Simulation summary

* gaseous IF7⁻, doublet, anion of: iodine heptafluoride: ωB97X-D3(BJ) shortest distance from the central iodine atom to a ligand fluorine atom 1.921 Å, maximum I–F distance (central atom to ligand) 2.011 Å, smallest ∠(F–I–F) 74 degrees, maximum F–I–F valence angle 158 degrees